monoclinic Ag$_{2}$HfTe$_{3}$ (silver hafnium telluride) [C2/m] by HSE06 hybrid DFT => computed least direct gap 1.18 eV, computed band gap with spin-orbit coupling 0.91 eV
half-Heusler YNiBi [F-43m] by HSE06 hybrid DFT => computed least direct gap 1.19 eV, computed band gap with spin-orbit coupling 0.16 eV
trigonal InSiO$_{3}$ [P$\bar{3}$1m] by HSE06 hybrid DFT => computed least direct gap 4.35 eV
rhombohedral Sm$_{2}$(CN$_{2}$)$_{3}$ [R$\bar{3}$c] by HSE06 hybrid DFT (remark: 4f levels left out) => computed least direct gap 5.11 eV, computed band gap with spin-orbit coupling 4.97 eV
orthorhombic AgSbS [Pnma] by r2SCAN meta-GGA => computed least direct gap 0.35 eV
monoclinic CaZn$_{3}$O$_{4}$ (calcium zinc oxide) [Cm] by B3LYP => computed least direct gap 3.26 eV, density 4.61 g/cm³, energy above competing phases 78 meV/atom
Sb2S3 [R-3m] by HSE06 hybrid DFT => computed least direct gap 0.83 eV [experimental value: Sb2S3 (Pnma): smallest direct gap = 1.72 eV (single crystal, direct, optical absorption)]
rhombohedral CdAlSbSe [R3m] by HSE06 hybrid DFT => computed least direct gap 1.27 eV